With HSE06-D3//r2SCAN+rVV10, we obtain for AlMe3 adsorbed on GaN(0001), with three F for every four top Ga atoms (molecular adsorbate, areal density 0.95 nm⁻²) (remark: not checked against measurements; the slab has an unscreened polarization field; at best metastable, as a reacted form is lower in r2SCAN+rVV10; a bond of the surface opens) a ΔE_ads relative to ½ Al2(CH3)6(g) of -3.14 eV.